Simulation summary

Calculations on tiemannite (mercury selenide) (+2.4% biaxial strain in the (111) plane, other dimensions held) with r²SCAN yield an E_strain of 11.45 meV per atom and a direction-averaged in-plane stress σ_ip (positive for tension) of 2.461 GPa.
Calculations on ordered Ge2.5Si0.5N4 in R-3m with PET-OMat-S (machine-learned potential) yield a C44 of 152.4 GPa.